Computed values

PBEsol ΔSCF on r2SCAN+rVV10 geometries predicts that a surface Al atom (bonded to 5 O; 1.9 Å below the adsorbate-free surface's top heavy atom) beside intact adsorbed AlMe2(OiPr) on amorphous Al2O3 surface with OH at an areal density of 7.2 nm⁻² (adsorbed at an areal density of 0.90/nm²) (remark: its lab check passed, but had no case like this; one small patch, and a learned potential made the glass; the surface is metastable, as it has a lower form; a bond of the surface opens) has an aluminum 2p3/2 core-electron binding energy shift (ΔCEBE) from the same level in the substrate of 0.64 eV.